Computed values

a C dangling bond (backed by three Si, a C adatom over a second-layer C) near the interface of nitrided SiO2 on the polar faces of 4H-SiC (0.4 Å into the amorphous SiO2 from interface 1, the Si face, (0001), of 4H-SiC against nitrided SiO2) was studied in TASK (remark: one site in one model; the same calculation in HSE06 missed its lab check), where its ε(+1/0) − E_VBM, 4H-SiC equals 2.09 eV and its ε(0/-1) − E_VBM, 4H-SiC equals 2.79 eV.